{"formula": "silicon", "sg": "P6₃/mmc", "case": "(101̄0) cleavage, hexagonal-diamond structure, cut between atomic planes 2.21 Å apart", "xc": "DFT-r2SCAN", "rigid decohesion energy at an opening of 1.4 Å [J/m2]": 2.525, "rigid decohesion energy at an opening of 1.9 Å [J/m2]": 2.883, "rigid decohesion energy at an opening of 2.6 Å [J/m2]": 3.027, "rigid decohesion energy at an opening of 3.6 Å [J/m2]": 3.076, "unrelaxed cleavage energy at full separation [J/m2]": 3.088}
{"formula": "ruthenium", "sg": "P6₃/mmc", "case": "(0001) cleavage through a layer of substitutional Ga on Ru sites, 3.95 Ga per nm² or 1 per 4 primitive cells of the plane, neutral cell, cut between atomic planes 2.13 Å apart", "xc": "DFT-r2SCAN", "remark": "r2SCAN probably overstates the clean faces' magnetism", "rigid decohesion energy at an opening of 0.25 Å [J/m2]": 0.431, "rigid decohesion energy at an opening of 0.45 Å [J/m2]": 1.059, "rigid decohesion energy at an opening of 0.54 Å [J/m2]": 1.364, "rigid decohesion energy at an opening of 0.65 Å [J/m2]": 1.735, "rigid decohesion energy at an opening of 0.9 Å [J/m2]": 2.521, "rigid decohesion energy at an opening of 1.4 Å [J/m2]": 3.689}
{"formula": "zirconium dioxide", "sg": "P4₂/nmc", "case": "(100) cleavage, tetragonal structure, cut between atomic planes 1.80 Å apart, with Zr and O outermost on both sides", "xc": "DFT-r2SCAN", "rigid decohesion energy at an opening of 1.05 Å [J/m2]": 2.797, "rigid decohesion energy at an opening of 1.4 Å [J/m2]": 3.462, "rigid decohesion energy at an opening of 1.9 Å [J/m2]": 4.032, "rigid decohesion energy at an opening of 2.6 Å [J/m2]": 4.400, "rigid decohesion energy at an opening of 3.6 Å [J/m2]": 4.570, "unrelaxed cleavage energy at full separation [J/m2]": 4.622}